Crystal & Symmetry & Theory & Result & experiment \\
\hline
tetragonal AlLaLi$_2$S$_4$ & I$\bar{4}$2m & r²SCAN & density 3.20 g/cm³; energy above competing phases 26 meV/atom; cohesive energy 4.60 eV/atom & - \\
monoclinic Cu$_3$RbSe$_2$ & C2 & r²SCAN+rVV10 & density 5.98 g/cm³; cohesive energy 3.62 eV/atom & - \\
trigonal In$_4$C$_6$Te$_5$ & P3m1 & r²SCAN+rVV10 & density 5.22 g/cm³; energy above competing phases 23 meV/atom; cohesive energy 4.86 eV/atom & - \\
Y2Ni2O7 & Fd-3m & r²SCAN+U & density 5.73 g/cm³ & - \\
MgAl3GeN5 & C2221 & r²SCAN & density 3.78 g/cm³; energy above competing phases 44 meV/atom; cohesive energy 5.26 eV/atom & - \\
Zr4VSi3 & I4/mcm & r²SCAN & density 5.73 g/cm³; cohesive energy 6.00 eV/atom; states at Fermi level 0.58 per eV per atom & - \\
rhombohedral TaHgHS$_2$ & R3m & r²SCAN+rVV10 & density 8.34 g/cm³; energy above competing phases 24 meV/atom; cohesive energy 4.30 eV/atom & - \\
monoclinic Ti$_4$Sc$_2$O$_{11}$ & Cc & r²SCAN & density 4.14 g/cm³; energy above competing phases 55 meV/atom; cohesive energy 6.84 eV/atom & - \\
monoclinic CuTlPSe$_3$ & P2$_1$/c & r²SCAN & density 5.66 g/cm³; energy above competing phases 22 meV/atom; cohesive energy 3.12 eV/atom & - \\
rhombohedral SnCu$_2$CaGeTe$_4$ & R3m & r²SCAN+rVV10 & density 6.13 g/cm³; energy above competing phases 101 meV/atom; cohesive energy 3.54 eV/atom & - \\
trigonal GaPr$_4$La & P$\bar{3}$m1 & GGA-PBEsol & density 6.68 g/cm³; energy above competing phases 116 meV/atom; states at Fermi level 1.36 per eV per atom & - \\
LuScTe2 & P-3m1 & r²SCAN+rVV10 & density 7.50 g/cm³; energy above competing phases 4 meV/atom; cohesive energy 4.80 eV/atom; states at Fermi level 0.62 per eV per atom & - \\
tetragonal WOF$_4$ & I4/m & r²SCAN+U+rVV10 & density 4.67 g/cm³; energy above competing phases 62 meV/atom & WOF4 (monoclinic, C2/m): density = 5.07 g/cm³ (298 K) \\
Se2S & P21/c & r²SCAN & density 3.46 g/cm³; energy above competing phases 41 meV/atom; cohesive energy 2.63 eV/atom & - \\
orthorhombic CuTe$_2$ & Pnma & GGA-PBEsol & density 7.60 g/cm³; energy above competing phases 25 meV/atom; states at Fermi level 0.52 per eV per atom & - \\
rhombohedral Ag$_2$Te$_5$ & R$\bar{3}$m & vdW-DF-cx & density 7.59 g/cm³; energy above competing phases 23 meV/atom; states at Fermi level 0.61 per eV per atom & - \\
rhombohedral Sn$_3$Rh$_2$S$_3$ & R$\bar{3}$ & r²SCAN+rVV10 & density 6.62 g/cm³; energy above competing phases -48 meV/atom; cohesive energy 4.56 eV/atom & - \\
rhombohedral Y$_2$PtB$_3$C$_3$Bi & R3 & r²SCAN & density 6.83 g/cm³; cohesive energy 6.29 eV/atom; states at Fermi level 0.038 per eV per atom & - \\
orthorhombic Cr$_2$MgO$_4$ & Cmcm & r²SCAN+U & density 4.87 g/cm³; energy above competing phases 97 meV/atom & Cr2MgO4 (Fd-3m): density = 4.43 g/cm³ \\
cubic SnCuMg & F$\bar{4}$3m & r²SCAN & density 5.82 g/cm³; energy above competing phases -33 meV/atom; cohesive energy 3.14 eV/atom; states at Fermi level 0.33 per eV per atom & - \\
U2Mo & P6/mmm & r²SCAN+rVV10 & density 17.77 g/cm³; energy above competing phases 41 meV/atom; cohesive energy 5.96 eV/atom; states at Fermi level 1.33 per eV per atom & - \\
rhombohedral Hf$_2$CO & R$\bar{3}$m & r²SCAN & density 13.09 g/cm³; energy above competing phases 118 meV/atom; cohesive energy 7.68 eV/atom; states at Fermi level 0.22 per eV per atom & - \\
β-CrO$_2$H & Pmn2$_1$ & r²SCAN+U & density 4.51 g/cm³; energy above competing phases -12 meV/atom & CrO2H (bracewellite, Pnma): density = 4.286 g/cm³ (X-ray density) \\
monoclinic Be$_2$Zr$_5$ScB$_{10}$ & P2/m & r²SCAN & density 5.41 g/cm³; energy above competing phases 22 meV/atom; cohesive energy 6.56 eV/atom; states at Fermi level 0.22 per eV per atom & - \\
rhombohedral MoNS & R$\bar{3}$m & r²SCAN+rVV10 & density 5.83 g/cm³; energy above competing phases 86 meV/atom; cohesive energy 5.28 eV/atom & - \\
orthorhombic Fe$_2$SrOS$_2$ & Pmmn & r²SCAN & density 4.13 g/cm³; energy above competing phases -7 meV/atom; cohesive energy 4.79 eV/atom & - \\
tetragonal GaCoRe$_2$Ge$_4$ & P$\bar{4}$n2 & r²SCAN & density 10.91 g/cm³; energy above competing phases 133 meV/atom; cohesive energy 4.65 eV/atom & - \\
tetragonal Ta$_4$HfAs$_5$ & I4$_1$ & r²SCAN+rVV10 & density 12.04 g/cm³; energy above competing phases 35 meV/atom; cohesive energy 6.24 eV/atom; states at Fermi level 0.37 per eV per atom & - \\
tetragonal In$_2$PdNiTi$_2$Li$_2$ & P$\bar{4}$m2 & r²SCAN & density 6.93 g/cm³; energy above competing phases 31 meV/atom; cohesive energy 3.69 eV/atom & - \\
cubic In$_2$RhNi & Fm$\bar{3}$m & r²SCAN+rVV10 & density 10.34 g/cm³; cohesive energy 4.30 eV/atom; states at Fermi level 0.59 per eV per atom & - \\
trigonal NaGeS & P$\bar{3}$m1 & r²SCAN+rVV10 & density 2.91 g/cm³; energy above competing phases 154 meV/atom; cohesive energy 3.46 eV/atom; states at Fermi level 0.04 per eV per atom & - \\
MnPtSb & F-43m & r²SCAN & density 10.30 g/cm³; energy above competing phases -40 meV/atom; cohesive energy 4.43 eV/atom; states at Fermi level 0.30 per eV per atom & density = 10.38 g/cm³ (C1b, slowly cooled from 850 C, ordered) \\